Simulation summary

crystal	functional	result
film of Ag (001) on B-terminated TiB2 (0001)	r²SCAN+rVV10	work of separation 2.87 J/m²; work of adhesion (at most twice the metal's surface energy) 2.59 J/m²; contact angle 0 degrees; spacing 2.10 Å
H-terminated diamond (110)/Cr3Ge interface	r2SCAN	interface energy 0.74 J/m²